Calculations on B2 AlPd with LAK yield a N(E) within ~0.4 eV of E_F of 0.312 states/eV per atom.
Calculations on Cd incorporated on the Al sublattice in Al2RuMo5 (P-4m2) (1 in 8) with HSEsol yield a N(E) within ~0.4 eV of E_F of 0.421 states/eV per atom.
Calculations on Ga incorporated on the Sn sublattice (next to 4 Si) in SiSn (Cm) (25% Ga) with PBEsol yield a N(E) within ~0.4 eV of E_F of 0.232 states/eV per atom.
Calculations on a neutral Al monovacancy in AlCr (P4/nmm) (32-atom cell) with HSE06 yield a N(E) within ~0.4 eV of E_F of 0.366 states/eV per atom.
Calculations on a neutral Y monovacancy in In4Ir2Y3 (P-6) (27-atom cell) with HSE06 yield a N(E) within ~0.4 eV of E_F of 0.508 states/eV per atom.
Calculations on Hf incorporated on the Sr sublattice in Cu2Ca2Sr (P4/mbm) (1 in 6) with PBEsol yield a N(E) within ~0.4 eV of E_F of 0.718 states/eV per atom.
With HSE06, we obtain for Sr2Zn5Sn3 (Cmm2) a N(E) within ~0.4 eV of E_F of 0.226 states/eV per atom.
With PBEsol, we obtain for Ta incorporated on the Hf sublattice in hafnium indium carbide MAX phase (6.25% Ta) a N(E) within ~0.4 eV of E_F of 0.272 states/eV per atom.
With r²SCAN, we obtain for W incorporated on the Mo sublattice (site 1 of 2) in Mo2NbTa4C7 (Cm) (1 in 6) a N(E) within ~0.4 eV of E_F of 0.363 states/eV per atom.
With PBEsol, we obtain for Pt2Ti4SiGe3 (Amm2) a N(E) within ~0.4 eV of E_F of 0.667 states/eV per atom, a Voigt–Reuss–Hill shear modulus of 87.09 GPa, a Young's modulus E in the Hill approximation of 222.7 GPa, a max. Γ phonon freq. (computed cell) of 406.0 1/cm, a mixing energy relative to Ti2PtSi2 and Ti2PtGe2 in the P4/mbm structure of 0.754 meV atom⁻¹ and a Voigt-Reuss-Hill Poisson ratio ν_VRH of 0.279.
With SOGGA, we obtain for Pb incorporated on the Mg sublattice (site 5 of 7) in AlZrMg14 (Amm2) (1 in 28) a N(E) within ~0.4 eV of E_F of 0.481 states/eV per atom.
Calculations on a neutral Si monovacancy (site 2 of 3) in Ge3Si3C2 (Pmm2) (32-atom cell) with rSCAN yield a N(E) within ~0.4 eV of E_F of 0.138 states/eV per atom.
With vdW-DF-C09, we obtain for a neutral Pt self-interstitial in Pt3V2Se5Te5 (P1) (30-atom cell) a N(E) within ~0.4 eV of E_F of 0.454 states/eV per atom, a degree of spin polarisation around E_F of 35.59 %, a net spin magnetization integrated over the cell of 5.044 Bohr magnetons and a largest local spin magnetic moment μ_spin of 1.504 Bohr magnetons.
With optB88-vdW, we obtain for a neutral Si monovacancy (next to 2 Ge and 2 Si) in Ge2SiC (Pm) (24-atom cell) a N(E) within ~0.4 eV of E_F of 0.137 states/eV per atom.
Calculations on Ni incorporated on the Fe sublattice in PtFeSc2 (Fm-3m) (1 in 8) with PBEsol yield a N(E) within ~0.4 eV of E_F of 0.562 states/eV per atom and a degree of spin polarisation around E_F of 7.48 %.
Calculations on a neutral In monovacancy (site 4 of 6) in In6P2As3Sb (P3m1) (36-atom cell) with HISS yield a N(E) within ~0.4 eV of E_F of 0.264 states/eV per atom.
With HSE06, we obtain for NiNb4P (P4/mcc) a N(E) within ~0.4 eV of E_F of 0.604 states/eV per atom.
With PBEsol, we obtain for Pt incorporated on the Pd sublattice (next to 10 Pd and 2 V) in Pd8V (I4/mmm) (1 in 24) a N(E) within ~0.4 eV of E_F of 1.032 states/eV per atom.
With HSE06, we obtain for Au incorporated on the W sublattice in β-tungsten diphosphide (8.33% Au) (remark: doubtful: the average over energy may be far from the value at the Fermi level itself, and can even change the other way) a N(E) within ~0.4 eV of E_F of 0.129 states/eV per atom.
Calculations on a neutral Pd monovacancy (site 1 of 3) in Al6Pd5 (C2/m) (33-atom cell) with HSE06 yield a N(E) within ~0.4 eV of E_F of 0.243 states/eV per atom.
Calculations on Hg incorporated on the Ga sublattice (12-fold site) in Ga9Zn2Ca3 (C2/m) (1 in 18) with r²SCAN yield a N(E) within ~0.4 eV of E_F of 0.307 states/eV per atom.
Calculations on Ga2Rh3La (P6/mmm) with AM05 yield a N(E) within ~0.4 eV of E_F of 0.507 states/eV per atom.
With LDA, we obtain for P incorporated on the O sublattice (next to 2 Sc and 2 Y) in Sc2YO4 (Cmcm) (1 in 24) a N(E) within ~0.4 eV of E_F of 0.202 states/eV per atom.
With HSE03, we obtain for W16PbTa15 (I4mm) a N(E) within ~0.4 eV of E_F of 0.608 states/eV per atom.